Calculated properties

Compound  System  Theory  Remark  Passivation reaction energy (negative if exothermic) exchanging atoms with orthorhombic S8 and H2 molecules (Fermi level at mid-gap of Si) [eV]  Energy of passivation by H2S with elimination of 1/2 H2 (E_F midway between the Si VBM and CBM, negative if exothermic) [eV]
Si dangling bond (backed by two Si and one O) with added SH near the interface of HfO2/SiO2 on Si(001)  top interface SiO2/Si(001), no. 1, 0.6 Å on the Si side  r²SCAN  one site in one model; the site was built around H, so may be tight; a lower structure may be missing; not checked against measurements  -1.49  -1.21